orthorhombic RaAcCuTe3 (radium actinium copper telluride) (Cmcm, #63)
functional: r2SCAN+rVV10
band centre from the valence band top (filled shells, Te 5s): -10.33 eV
electrons per atom (filled shells, Te 5p): 4.8
band centre from the valence band top (filled shells, Te 5p): -2.02 eV

PbAc2Br2 (R-3m)
functional: r2SCAN+rVV10
band centre from the valence band top (filled shells, Ac 5f): -2.62 eV
electrons per atom (filled shells, Br 4p): 5.3
band centre from the valence band top (filled shells, Br 4p): -4.51 eV

monoclinic In2CuSe3I (Cm, #8)
functional: r2SCAN+rVV10
band centre from the valence band top (filled shells, Se 4p): -3.35 eV
electrons per atom (filled shells, I 5p): 5.2
band centre from the valence band top (filled shells, I 5p): -2.92 eV

KY2CuBr8 (P-1)
functional: r2SCAN+rVV10
band centre from the valence band top (filled shells, Br 4p): -3.01 eV

cubic NaCs2AsCl6 (Fm-3m, #225)
functional: r2SCAN+rVV10
band centre from the valence band top (filled shells, Cl 3p): -1.83 eV

triclinic VAgP2Se6 (P1, #1)
functional: r2SCAN+rVV10
band centre from the valence band top (filled shells, Se 4p): -3.08 eV

RbK2AcI6 (R3)
functional: r2SCAN+rVV10
band centre from the valence band top (filled shells, Ac 5f): -1.25 eV
electrons per atom (filled shells, I 5p): 5.5
band centre from the valence band top (filled shells, I 5p): -0.67 eV

monoclinic TlAgTiTe3 (thallium silver titanium telluride) (P21/m, #11)
functional: r2SCAN+rVV10
band centre from the valence band top (filled shells, Ti 3d): -2.36 eV
electrons per atom (filled shells, Te 5s): 1.8
band centre from the valence band top (filled shells, Te 5s): -11.44 eV
electrons per atom (filled shells, Te 5p): 4.5
band centre from the valence band top (filled shells, Te 5p): -2.88 eV

monoclinic K2YCrSe4 (potassium yttrium chromium selenide) (P2/m, #10)
functional: r2SCAN+rVV10
band centre from the valence band top (filled shells, Se 4p): -1.98 eV

trigonal FeNpI6 (iron neptunium iodide) (P-31m, #162)
functional: r2SCAN+U+rVV10
band centre from the valence band top (filled shells, I 5p): -1.68 eV

vacancy-ordered double perovskite Cs2TeCl6 (Fm-3m, #225)
functional: r2SCAN+rVV10
band centre from the valence band top (filled shells, Cl 3p): -2.07 eV

monoclinic ZnCu2SiS4 (Pc, #7)
functional: r2SCAN
band centre from the valence band top (filled shells, S 3p): -4.23 eV

orthorhombic CdGeAsP (I212121, #24)
functional: r2SCAN
band centre from the valence band top (filled shells, As 4s): -10.80 eV
electrons per atom (filled shells, As 4p): 3.9
band centre from the valence band top (filled shells, As 4p): -2.67 eV
electrons per atom (filled shells, P 3p): 4.0
band centre from the valence band top (filled shells, P 3p): -2.95 eV

rhombohedral RbBiS2 (rubidium bismuth sulfide) (R-3m, #166)
functional: r2SCAN+rVV10
band centre from the valence band top (filled shells, S 3p): -1.60 eV

chalcopyrite CuGaS2 (I-42d)
functional: r2SCAN
band centre from the valence band top (filled shells, S 3p): -4.33 eV

trigonal La2GeI2 (P-3m1, #164)
functional: r2SCAN+rVV10
band centre from the valence band top (filled shells, Ge 4p): -0.52 eV
electrons per atom (filled shells, I 5p): 5.3
band centre from the valence band top (filled shells, I 5p): -3.05 eV